[r2SCAN+rVV10] 2×1-reconstructed Ge(001), otherwise H-terminated, reaction B(C2H5)2* → BH(C2H5)* + C2H4(g) (β-hydride elimination; the group's β H atom goes to the B atom that bore the alkyl) at the two atoms of one dimer (Ge-B(C2H5)2 and Ge-H), in-plane supercell area 2.56 nm²: H-B bond length of the newly formed bond in the product = 1.20 Å